First-principles data

Within r2SCAN meta-GGA, a Zn atom (bonded to 4 O; 3.11 Å from the defect) at an O vacancy with one H 3.9 Å away (charge -1; as H on metal; the missing O was bonded to 2 Ga and 1 Zn; the metals nearest to the vacant site are Zn at 1.2 Å, Ga at 1.8 Å, Ga at 2.2 Å, Zn at 3.1 Å and Zn at 3.6 Å) in a-InGaZnO (In:Ga:Zn = 1:3:2) (remark: not checked against measurements; a learned potential made the glass; metals trap two of the electrons, and in HSE06 such forms are almost never as stable as charge +1; includes a lasting rearrangement of the glass; without the cell's charged background, about 0.2 eV higher per unit of positive charge; with the core hole its sign may differ) is found to have an initial-state Zn 1s core-level binding energy shift relative to the Zn average in the defect-free film of -0.10 eV and a defect-induced initial-state shift in the Zn 1s binding energy of the same atom of -0.18 eV.
atomic I coadsorbed with 6.9 preadsorbed CH3 per nm² on Ru(0001) (1.02 nm² surface supercell) was studied in rev-vdW-DF2 (remark: this method missed its lab check on clean surfaces), where its adsorption energy, with more negative values meaning stronger binding equals -3.09 eV and its change in adsorption energy relative to the clean surface (positive = weaker binding) equals 0.61 eV.
Sb on Ti's site in Ti2N in P42/mnm was studied in RPBE on r2SCAN geometries (remark: not checked against measurements; may not be converged with the cell's size), where its solution energy of Sb relative to bulk Sb and bulk Ti equals 4.24 eV.
Within r2SCAN molecular dynamics, the recoil ejection of GeF from the surface of pristine Ge(100) in the p(2×2) buckled-dimer reconstruction after an uptake of 3.1 HF nm⁻² (T = 0 K, supercell area 1.28 nm², one trajectory following a 6.811 eV outward normal recoil of the whole GeF species, with its Ge atom 1.66 Å deeper than the topmost atom and 3 Ge–Ge bonds to the surface) is found to have a maximum atomic displacement in the slab as the GeF clears the surface of 1.31 Å.
Nickel impurity atoms dissolved in AlRh in Pm-3m (chemical-potential range limited by precipitation of the pure elements or by vacancies forming spontaneously, without other compounds as competing phases) was studied in optB86b-vdW on r2SCAN geometries (remark: the same calculation in r2SCAN missed its lab check), where its equilibrium activation energy Q for diffusion via Al vacancies in the Rh-rich limit, measured from its lowest-energy site equals 2.89 eV and its Q (V_Al mechanism, equilibrium, Al-rich, from the most stable site) equals 6.62 eV.
F2/wz-ZnO(10-10) (clean) (coverage 0.75 per nm², reacted: split into 2 × F (on Zn), 1 F-F bond opened) was studied in r2SCAN+rVV10 (remark: not checked against measurements; the gap nearly closes, so it's sensitive to the cell and method), where its energy change on reactive adsorption of the gas-phase molecule (negative if exothermic) equals -3.85 eV.
Within r2SCAN meta-GGA, a C dangling bond (backed by three Si) with P in place of the C near the interface of Al2O3 on 4H-SiC(0001) (1.1 Å into the 4H-SiC from interface 2, the C face, (000-1), of 4H-SiC against Al2O3) (remark: one site in one model; not checked against measurements) is found to have a passivation reaction energy (negative if exothermic) exchanging atoms with black P and graphite (Fermi level at mid-gap of 4H-SiC) of -0.25 eV.
Within HSE06 on r2SCAN geometries, Au_B substitutional defect at a 90° Shockley partial with As core in BAs in F-43m (Burgers vector 1/6⟨112⟩, line along ⟨110⟩, glide plane (111), core structure: glide set, with the double-period reconstruction, one defect per 13.5 Å of line) (remark: the same calculation in r2SCAN missed its lab check in Si; the core shifts or is rebuilt, so it depends on the defects' spacing; includes the potential of a charged line, which depends on the cell) is found to have a defect–dislocation binding energy at EF = EV + 0.13 eV, positive for attraction of 2.14 eV and a defect–dislocation binding energy at EF = EV + 0.89 eV, positive for attraction of 3.55 eV.
Within rev-vdW-DF2, the reaction Sc(MeCp)2* + H* → Sc(MeCp)* + MeCpH* on Sc/Si-terminated ScSi(010) (axes c < a < b) (MeCpH: 1-methylcyclopentadiene) (remark: this method missed its lab check; the saddle is only one stage's, and another may be higher; DFT didn't follow the whole path) is found to have an energy barrier measured from the isolated adsorbed reactants of 2.32 eV.
The reaction HCl(g) → HCl(surface, split or whole) on initially bare anatase TiO2(001), after adsorbing 10.9 HCl per nm² (1.28 nm² cell) was studied in RPBE//r2SCAN+rVV10 (remark: not checked against measurements; a rebuilt layer, which a real surface needn't reach; the starting surface has a lower form), where its coverage-averaged reaction energy, 0 → this coverage equals -0.48 eV and its avg. reaction energy, initial coverage 7.0 nm⁻², final coverage as stated equals -0.19 eV.
A B dopant on an Al site complexed with a N vacancy in AlN (charge 0, spin 1/2, about Cs symmetry, nucleus: Al with 4 N at 1.88 to 1.94 Å, 3.01 Å from the atom with the most spin) was studied in PBEsol on HSE06 geometries (remark: the isotropic part lacks core polarization), where its ²⁷Al isotropic hyperfine coupling constant equals 17.3 MHz and its axial part b of the aluminum-27 hyperfine interaction (A∥ = A_iso + 2b) equals 0.95 MHz.
the third transition state in the aqueous cleavage of the Si-N bond of Si(NH2)F2-N(SiH3)2 (a cluster model of silicon nitride) by F⁻ with NH4⁺ (3 further explicit waters, etchant at 1 mol/L, its parts already together, associative path; at this point: Si-O forms and H transfer) was studied in ωB97M-V/SMD//B3LYP-D4, where its Wiberg bond order (WBO) of the silicon–nitrogen bond to the leaving group equals 0.72, its IAO-derived charge of the silicon center equals 1.94 e, its IAO partial charge of the leaving nitrogen atom equals -1.34 e and its WBI(Si–O, forming) equals 0.06.
An O atom (bonded to 1 Ga and 2 Zn; 2.96 Å from the defect) at an O vacancy (charge 0; the missing O was bonded to 2 In and 1 Ga; nearest metals Ga at 1.5 Å, In at 1.7 Å, In at 2.5 Å, Ga at 2.8 Å and Zn at 3.1 Å) in a-InGaZnO (In:Ga:Zn = 2:3:1) was studied in r2SCAN meta-GGA (remark: such values missed their lab check; a learned potential made the glass), where its C_Q(¹⁷O) equals 5.67 MHz and its asymmetry ηQ of the quadrupole coupling tensor equals 0.51.
Within r2SCAN with semicore states, an O atom (bonded to 3 Ga at 1.86 to 1.96 Å) in a-InGaZnO (In:Ga:Zn = 1:4:1) (pristine, quenched model 7) (remark: such values missed their lab check; a learned potential made the glass) is found to have a C_Q(¹⁷O) of 6.59 MHz.
Within ωB97M-V//r2SCAN+rVV10, O3/β-Si3N4(10-10) (clean surface) (undissociated, 0.76 molecules/nm²) (remark: not checked against measurements; a bond of the surface opens) is found to have an Ead (negative values indicate attraction to the surface) of -6.97 eV.
The etch reaction NiF2(s) + 2 HNMe2(g) → Ni(NMe2)2(g) + 2 HF(g) of bulk NiF2 in P42/mnm was studied in RPBE//r2SCAN+rVV10 (remark: only r2SCAN+rVV10 has a lab check's verdict; its electronic state is in doubt), where its energy of the overall reaction per atom removed equals 1.83 eV.